DFT results

crystal; symmetry; theory; result
Sn(SCN)F; Pnma; r²SCAN+rVV10; "r.m.s. amplitude of vibration of fluorine parallel to the a axis at 298 K 0.169 Å; RMS atomic displacement (F, b axis, 298 K) 0.119 Å; rms displacement of F along c at 298 K 0.214 Å"
ZnCoF4; P21/c; r²SCAN+U; "r.m.s. amplitude of vibration of fluorine parallel to the a axis at 298 K 0.108 Å; RMS atomic displacement (F, b axis, 298 K) 0.114 Å; rms displacement of F along c at 298 K 0.107 Å"
K4SnTe2Se2; Pnma; r²SCAN+rVV10; "r.m.s. amplitude of vibration of potassium parallel to the a axis at 298 K 0.195 Å; RMS atomic displacement (K, b axis, 298 K) 0.172 Å; rms displacement of K along c at 298 K 0.180 Å; r.m.s. amplitude of vibration of tin parallel to the a axis at 298 K 0.147 Å; RMS atomic displacement (Sn, b axis, 298 K) 0.120 Å; rms displacement of Sn along c at 298 K 0.139 Å"
CaLa2Te4; P2/m; r²SCAN+rVV10; "r.m.s. amplitude of vibration of calcium parallel to the a axis at 298 K 0.105 Å; RMS atomic displacement (Ca, b axis, 298 K) 0.113 Å; rms displacement of Ca along c at 298 K 0.121 Å; r.m.s. amplitude of vibration of lanthanum parallel to the a axis at 298 K 0.118 Å; RMS atomic displacement (La, b axis, 298 K) 0.095 Å; rms displacement of La along c at 298 K 0.099 Å"
Mn4GaAl; P-1; DFT-r2SCAN; "r.m.s. amplitude of vibration of aluminum parallel to the a axis at 298 K 0.081 Å; RMS atomic displacement (Al, b axis, 298 K) 0.081 Å; rms displacement of Al along c at 298 K 0.084 Å"
BaTi6O13; P-1; DFT-r2SCAN; "r.m.s. amplitude of vibration of barium parallel to the a axis at 298 K 0.095 Å; RMS atomic displacement (Ba, b axis, 298 K) 0.098 Å; rms displacement of Ba along c at 298 K 0.095 Å; r.m.s. amplitude of vibration of titanium parallel to the a axis at 298 K 0.073 Å; RMS atomic displacement (Ti, b axis, 298 K) 0.072 Å; rms displacement of Ti along c at 298 K 0.070 Å"
ScNbIr2Bi2; Pmn21; DFT-r2SCAN; "r.m.s. amplitude of vibration of scandium parallel to the a axis at 298 K 0.071 Å; RMS atomic displacement (Sc, b axis, 298 K) 0.076 Å; rms displacement of Sc along c at 298 K 0.074 Å; r.m.s. amplitude of vibration of niobium parallel to the a axis at 298 K 0.064 Å; RMS atomic displacement (Nb, b axis, 298 K) 0.062 Å; rms displacement of Nb along c at 298 K 0.061 Å"
BiAlO3; Pcca; DFT-r2SCAN; "r.m.s. amplitude of vibration of oxygen parallel to the a axis at 298 K 0.087 Å; RMS atomic displacement (O, b axis, 298 K) 0.093 Å; rms displacement of O along c at 298 K 0.101 Å"